clean copper (100) surface, ordered monolayer of the thiol C6HF5S (R-SH → RS* + ½ H2, R = pentafluorophenyl), molecular coverage 3.16 nm⁻², 2 per periodic cell by optB88-vdW on rev-vdW-DF2 geometries (remark: not checked against measurements; without the metal adatoms that real thiolates bind) → ΔE_rxn per molecule (vs uncoated surface + gas, negative if favourable) -1.79 eV
clean RuO2(110) surface, ordered monolayer of the phosphonic acid C6H7O3P (R-PO(OH)2 → RPO3H* + H*, R = phenyl, H* on a surface anion), molecular coverage 3.4 nm⁻², 2 per periodic cell by r2SCAN+rVV10 on rev-vdW-DF2 geometries (remark: not checked against measurements; r2SCAN+rVV10's magnetism here may be an artefact; without spin, though the layer may be magnetic) → ΔE_rxn per molecule (vs uncoated surface + gas, negative if favourable) -3.59 eV
bare tetragonal W2N(001), of the β-Mo2N type, ordered monolayer of the amine C12H27N (R-NH2 → RNH2*, R = dodecyl), molecular coverage 3.64 nm⁻², 2 per periodic cell by rev-vdW-DF2 (remark: not checked against measurements; the uncoated surface has a lower, rebuilt form) → ΔE_rxn per molecule (vs uncoated surface + gas, negative if favourable) -2.33 eV, area-normalized reaction energy with respect to the uncoated substrate and the vapor (negative values favorable) -8.5 eV/nm²
clean gold (111) surface, ordered monolayer of the carboxylic acid C12H24O3 (R-COOH → RCOO* + ½ H2, R = 11-hydroxyundecyl), molecular coverage 5.49 nm⁻², 2 per periodic cell by rev-vdW-DF2 (remark: not checked against measurements; without the herringbone reconstruction) → ΔE_rxn per molecule (vs uncoated surface + gas, negative if favourable) -0.79 eV, area-normalized reaction energy with respect to the uncoated substrate and the vapor (negative values favorable) -4.3 eV/nm², work function of the bare surface 5.47 eV
bare m-HfO2(001) surface, ordered monolayer of the alcohol C10H5F17O (R-OH → RO* + H*, R = 1H,1H,2H,2H-perfluorodecyl, H* on a surface anion), molecular coverage 2.53 nm⁻², 2 per periodic cell by BEEF-vdW on rev-vdW-DF2 geometries (remark: not checked against measurements; the surface may rebuild to a lower form) → ΔE_rxn per molecule (vs uncoated surface + gas, negative if favourable) -2.45 eV
clean AlN(10-10) surface, ordered monolayer of the thiol C11H22S (R-SH → RS* + H*, R = undec-10-enyl, H* on a surface anion), molecular coverage 3.24 nm⁻², 1 per periodic cell by optB88-vdW on rev-vdW-DF2 geometries (remark: not checked against measurements) → ΔE_rxn per molecule (vs uncoated surface + gas, negative if favourable) -4.20 eV
bare m-ZrO2(-111) surface, ordered monolayer of the alcohol C10H5F17O (R-OH → RO* + H*, R = 1H,1H,2H,2H-perfluorodecyl, H* on a surface anion), molecular coverage 3.38 nm⁻², 3 per periodic cell by rev-vdW-DF2 (remark: not checked against measurements; protons moved, so the layer isn't quite the equation's product) → ΔE_rxn per molecule (vs uncoated surface + gas, negative if favourable) -1.91 eV, area-normalized reaction energy with respect to the uncoated substrate and the vapor (negative values favorable) -6.5 eV/nm²
uncoated rutile-phase SnO2(110), ordered monolayer of the thiol C10H5F17S (R-SH → RS* + H*, R = 1H,1H,2H,2H-perfluorodecyl, H* on a surface anion), molecular coverage 1.86 nm⁻², 2 per periodic cell by r2SCAN+rVV10 on rev-vdW-DF2 geometries (remark: not checked against measurements; sensitive to the slab's thickness) → ΔE_rxn per molecule (vs uncoated surface + gas, negative if favourable) -3.03 eV